Calculated properties

Within PBEsol ΔSCF on r²SCAN+rVV10 geometries, a surface Ir atom (bonded to 9 Ir, and to Cl of the adsorbate; level with the adsorbate-free surface's top heavy atom; one of 3 alike) beside reacted SiMe3Cl (split into C3H9Si (on Ir) and Cl (on Ir)) on clean (111) surface of iridium (adsorbed at an areal density of 0.98/nm²) (remark: its lab check passed, but had no case like this; other products may be lower) is found to have an Ir 4f7/2 core-level binding energy relative to EF (calibrated against one experimental peak) of 60.46 eV and an iridium 4f7/2 core-electron binding energy shift (ΔCEBE) from the same level in the substrate of -0.34 eV.